## B20 osmium monosilicide, r2SCAN-optimized structure
PBE0 results
calculated band gap: 1.82 eV
expt.: band gap 0.34 eV (cubic)

## alpha-terbium
BEEF-vdW results
lattice constant a: 3.627 Å
lattice constant c: 5.674 Å
expt.: a = 3.6 Å (hexagonal)

## vacancy-ordered layered perovskite cesium bismuth bromide
revTPSS results
energy of formation: -1.32 eV/atom

## antifluorite potassium telluride, structure relaxed with r2SCAN+rVV10
DD-r2SCANH with spin-orbit coupling results
calculated band gap: 3.90 eV

## galena (lead(II) sulfide) (Fm$\bar{3}$m)
SCAN results
lattice constant a: 5.955 Å
expt.: a = 5.936 Å (halite, 298 K)

## brannerite-type magnesium metavanadate
SCAN results
energy of formation: -2.71 eV/atom
expt.: formation enthalpy -2208.3 kJ/mol (298 K)

## B1 zirconium nitride
HSE06+D3 results
elastic constant C33: 645 GPa
elastic constant C44: 136 GPa
elastic constant C66: 136 GPa
expt.: C44 138 GPa (rock salt)

## K$_2$EuGeSe$_5$ (P2$_1$/c)
RPBE results
remark: it relaxed far from the starting structure
net moment: 0.78 μB/atom